* La2SiO5 in P21/c: r2SCAN electrons per atom (filled shells, La 5d) 1.1, band centre from the valence band top (filled shells, La 5d) -2.24 eV, electrons per atom (filled shells, La 4f) 0.2, band centre from the valence band top (filled shells, La 4f) -1.24 eV, electrons per atom (filled shells, Si 3p) 0.9, band centre from the valence band top (filled shells, Si 3p) -3.74 eV
* Nb3GeC2 in P63/mmc: r2SCAN electrons per atom (filled shells, C 2p) 3.2, band centre from the Fermi level (filled shells, C 2p) -4.73 eV
* Tl3Bi2SbTe6 in C2/m: r²SCAN+rVV10 electrons per atom (filled shells, Sb 5s) 1.9, band centre from the valence band top (filled shells, Sb 5s) -8.86 eV, electrons per atom (filled shells, Sb 5p) 2.7, electrons per atom (filled shells, Te 5s) 1.8, band centre from the valence band top (filled shells, Te 5s) -11.05 eV, electrons per atom (filled shells, Te 5p) 4.3
* Nb4Rh5In in P4/mmm, No. 123: r2SCAN electrons per atom (filled shells, Nb 4d) 4.1, band centre from the Fermi level (filled shells, Nb 4d) -2.51 eV, electrons per atom (filled shells, Rh 4d) 8.2, band centre from the Fermi level (filled shells, Rh 4d) -2.90 eV, electrons per atom (filled shells, In 5s) 1.0, band centre from the Fermi level (filled shells, In 5s) -6.76 eV
* SrSb3Se6 in P21/m, No. 11: r²SCAN+rVV10 electrons per atom (filled shells, Sb 5s) 1.9, band centre from the Fermi level (filled shells, Sb 5s) -8.59 eV, electrons per atom (filled shells, Sb 5p) 2.5, electrons per atom (filled shells, Se 4p) 4.6, band centre from the Fermi level (filled shells, Se 4p) -2.48 eV
* SmAuIn in P-62m, No. 189: r2SCAN electrons per atom (filled shells, In 5p) 2.4, band centre from the Fermi level (filled shells, In 5p) -2.63 eV
* NaV2SbO8 in C2/m: r2SCAN electrons per atom (filled shells, O 2p) 4.8, band centre from the valence band top (filled shells, O 2p) -2.13 eV
* CsKGa2Cl8 in R-3, No. 148: r²SCAN+rVV10 electrons per atom (filled shells, Ga 4p) 1.5, electrons per atom (filled shells, Cl 3p) 5.5, band centre from the valence band top (filled shells, Cl 3p) -1.00 eV